Formula & System & Functional & Remark & Result \\
\hline
Rh(CH₂CHCH₂)(CO)₂(ad) → Rh(CO)₂(ad) + CH₂CHCH₂(ad) on RhSi(011) (MnP prototype, axis lengths b < a < c, Si-terminated) with Si precoverage 12.6 nm⁻² & 1.58 nm² cell & RPBE//rev-vdW-DF2 & an adsorbed state may be short-lived; the search may have missed a lower arrangement of the layer & forward activation barrier from the adsorbed reactant 0.02 eV \\
splitting of chemisorbed Mo(OH)Cl₄ into adsorbed MoOCl₄ and a hydrogen adatom on Si-terminated Mo₅Si₃(110) & - & optB88-vdW//rev-vdW-DF2 & the same calculation in rev-vdW-DF2 missed its lab check & forward activation barrier from the adsorbed reactant 0.83 eV \\
the reaction Mo(CH2CHCH2)Cp(CO)2* → Mo(cyclo[CCHCHCHCH])(CH2CHCH2)(CO)2* + H* on Mo(110) precovered with 4.6 NH per nm² & 1.75 nm² cell & optB88-vdW//rev-vdW-DF2 & the same calculation in rev-vdW-DF2 missed its lab check on clean surfaces' barriers; the barrier may be too high, as the path starts above the reactants' lowest state & forward activation barrier from the adsorbed reactant 1.62 eV; ETS relative to the gas-phase reactant -2.85 eV; ΔEa,app (covered − clean), with gas-phase reference states 0.96 eV \\
elementary step CF₂C(O)CC(CF₃)O* + * → CF₃C(O)CC(CF)O* + F* on Rh(100) & - & RPBE//rev-vdW-DF2 & - & forward activation barrier from the adsorbed reactant 0.41 eV \\
SiH₂Cl₂* → SiHCl₂* + H* on the Si-terminated CoSi₂(111) surface with 0.7 iPr-DAD/nm² preadsorbed & 1.49 nm² cell, iPr-dad: 1,4-diisopropyl-1,4-diazabutadiene & r2SCAN+rVV10//rev-vdW-DF2 & the same calculation in rev-vdW-DF2 missed its lab check on clean surfaces' barriers; the saddle is mainly another motion than the bond's breaking & forward activation barrier from the adsorbed reactant 0.24 eV; reverse barrier referenced to the products adsorbed separately 1.71 eV; ETS relative to the gas-phase reactant -0.20 eV \\
elementary step Ti(CH₃)Cl₃* → Ti(CH₂)Cl₃* + H* at the Si/Ti-terminated (0001) surface of Ti₅Si₃ & - & rev-vdW-DF2 & this method missed its lab check; the program warned about an electronic state; it probably has a faster way to split & forward activation barrier from the adsorbed reactant 0.40 eV; ETS relative to the gas-phase reactant -2.47 eV \\
SiF₃N(CH₃)₂* dissociation to N(CH₃)₂* and SiF₃* on the mixed Ni/Si termination of NiSi(010) (b < a < c setting) & - & r2SCAN+rVV10//rev-vdW-DF2 & the same calculation in rev-vdW-DF2 missed its lab check & forward activation barrier from the adsorbed reactant 0.21 eV; ETS relative to the gas-phase reactant -0.59 eV \\
elementary step IrCl(CO)₃* → IrCl(CO)₂* + CO* over Ir(111) in the presence of 5.8 preadsorbed CH₃ species per nm² & 1.03 nm² cell & r2SCAN+rVV10//rev-vdW-DF2 & the same calculation in rev-vdW-DF2 missed its lab check on clean surfaces' barriers; an adsorbed state may be short-lived; the saddle has no imaginary mode on a rigid slab; the layer rearranges into a higher form than its reference, and a lower one may exist & forward activation barrier from the adsorbed reactant 0.31 eV \\
reaction SiH3N(CH3)2* → N(CH3)2* + SiH3* on Si-terminated C54-TiSi2(111) precovered with 3.9 (Cp) per nm² & 1.82 nm² cell & optB88-vdW//rev-vdW-DF2 & the same calculation in rev-vdW-DF2 missed its lab check on clean surfaces' barriers; it may split as it lands; the layer has a lower arrangement that the search missed; the surface itself rearranges; the layer rearranges into a higher form than its reference, and a lower one may exist; getting through the layer probably has a higher barrier & forward activation barrier from the adsorbed reactant 1.19 eV \\
reaction Ir(C2H4)2(Cp)* → Ir(C2H4)2* + (Cp)* on Si-terminated IrSi(011) (axes b < a < c) & - & r2SCAN+rVV10//rev-vdW-DF2 & the same calculation in rev-vdW-DF2 missed its lab check; the barrier may be far too high, as the path may not begin at the reactant's lowest pose; DFT didn't follow the whole path & forward activation barrier from the adsorbed reactant 1.09 eV; ETS relative to the gas-phase reactant -1.14 eV \\
reaction Ru(C6H6)(chd)* → Ru(C6H6)* + chd* on Al-terminated RuAl(100) precovered with 6.2 CH3 per nm² & 1.61 nm² cell, chd: 1,3-cyclohexadiene & RPBE//rev-vdW-DF2 & the path may rise further; only an estimate, as no saddle converged; further bonds break past the saddle; the reactant is unbound in this method, so this means little & forward activation barrier from the adsorbed reactant 5.75 eV \\
decomposition of the OH adsorbate to H and O adatoms on mixed Hf/N-terminated HfN(100) & - & rev-vdW-DF2 & this method missed its lab check; the barrier may be too low, as DFT didn't follow the whole path & forward activation barrier from the adsorbed reactant 1.45 eV \\